Computed values

HfV3B4 [Pmm2] | DFT-r2SCAN | CIELAB lightness L*: 75 | color coordinate a*: 2 | colour coordinate b*: 1 | CIELAB chroma C*: 2